tetragonal NaInF₂Cl₂ [P4/mmm]
functional: hybrid DFT (HSE06)
density: 2.946 g/cm3
mean NN distance: 2.417 Å
unit-cell edge length a: 4.145 Å
unit-cell parameter c: 8.094 Å
mean bond length between the Na site and its 8 nearest neighbours: 3.323 Å

NiAg4Al5 [P4/mmm]
functional: DFT (r2SCAN)
density: 6.722 g/cm3
mean NN distance: 2.725 Å
unit-cell edge length a: 2.882 Å
unit-cell parameter c: 18.59 Å
mean distance between the Ag site and its first-shell neighbors: 2.918 Å

tetragonal YBiV₂O₈ [I-4m2]
functional: DFT (r2SCAN)
density: 5.271 g/cm3
mean NN distance: 1.821 Å
unit-cell edge length a: 7.223 Å
unit-cell parameter c: 6.374 Å
mean bond length at the Y site for 8-fold coordination: 2.386 Å
mean bond length at the Bi site for 8-fold coordination: 2.432 Å

CoBiSe [Pmn21]
functional: DFT (r2SCAN)
density: 9.689 g/cm3
mean NN distance: 2.456 Å
unit-cell edge length a: 3.778 Å
b: 5.144 Å
unit-cell parameter c: 6.118 Å
mean bond length between the Se site and its 3 nearest neighbours: 2.433 Å

rhombohedral Ge₃Pb₃C₂ [R3m]
functional: DFT (r2SCAN)
density: 8.277 g/cm3
mean NN distance: 2.284 Å
unit-cell edge length a: 3.521 Å
unit-cell parameter c: 48.39 Å
mean bond length between the Pb site and its 4 nearest neighbours: 3.069 Å

Nb2Mo3Al [R-3m]
functional: DFT (r2SCAN)
density: 8.306 g/cm3
mean NN distance: 2.731 Å
unit-cell edge length a: 5.135 Å
unit-cell parameter c: 13.15 Å
mean bond length between the Mo site and its 6 nearest neighbours: 2.594 Å

orthorhombic Pd₃PtAu₂In₆ [Immm]
functional: DFT (PBEsol)
density: 12.32 g/cm3
mean NN distance: 2.825 Å
unit-cell edge length a: 4.648 Å
b: 6.619 Å
unit-cell parameter c: 14.00 Å
mean bond length at the Pt site for 8-fold coordination: 2.811 Å

tetragonal MgCuSi [P4/nmm]
functional: DFT (PBEsol)
density: 4.127 g/cm3
mean NN distance: 2.508 Å
unit-cell edge length a: 3.888 Å
unit-cell parameter c: 6.173 Å
mean bond length between the Cu site and its 4 nearest neighbours: 2.411 Å

Sc2Ni2Ge [Immm]
functional: DFT (r2SCAN)
density: 5.941 g/cm3
mean NN distance: 2.502 Å
unit-cell edge length a: 4.009 Å
b: 5.034 Å
unit-cell parameter c: 7.754 Å
mean bond length between the Ge site and its 4 nearest neighbours: 2.408 Å

tetragonal ordered CuCd₀.₅Zn₀.₅O₂ [I-42m]
functional: DFT (PBEsol)
density: 6.981 g/cm3
mean NN distance: 1.988 Å
unit-cell edge length a: 5.320 Å
unit-cell parameter c: 6.201 Å
mean bond length between the Cu site and its 4 nearest neighbours: 1.937 Å

cubic BaSrGe [F-43m]
functional: DFT (r2SCAN)
density: 4.066 g/cm3
mean NN distance: 3.405 Å
unit-cell edge length a: 7.863 Å
mean bond length between the Ge site and its 8 nearest neighbours: 3.405 Å

monoclinic TaNb₂Os₃Rh₆ [C2/m]
functional: DFT (r2SCAN)
density: 14.76 g/cm3
mean NN distance: 2.727 Å
unit-cell edge length a: 9.545 Å
b: 5.458 Å
unit-cell parameter c: 6.718 Å
angle between the a and c axes of the conventional cell: 90.79 °

monoclinic Fe₂O₅ [C2/m]
functional: DFT (PBEsol)
remark: not the ground state
density: 4.441 g/cm3
mean NN distance: 1.758 Å
unit-cell edge length a: 8.966 Å
b: 3.594 Å
unit-cell parameter c: 5.777 Å
angle between the a and c axes of the conventional cell: 129.6 °

hexagonal Ta₆CN₅ [P-6m2]
functional: DFT (r2SCAN)
density: 14.86 g/cm3
mean NN distance: 2.218 Å
unit-cell edge length a: 2.954 Å
unit-cell parameter c: 17.27 Å
mean bond length between the Ta site and its 6 nearest neighbours: 2.232 Å

cubic ScPtRhIn [F-43m]
functional: DFT (r2SCAN)
density: 11.22 g/cm3
mean NN distance: 2.802 Å
unit-cell edge length a: 6.471 Å
mean bond length between the Rh site and its 8 nearest neighbours: 2.802 Å

orthorhombic ordered Ba₀.₅Sr₀.₅Ni₂ [Immm]
functional: DFT (r2SCAN)
density: 6.152 g/cm3
mean NN distance: 2.598 Å
unit-cell edge length a: 3.973 Å
b: 6.889 Å
unit-cell parameter c: 9.068 Å
mean bond length between the Ni site and its 3 nearest neighbours: 2.296 Å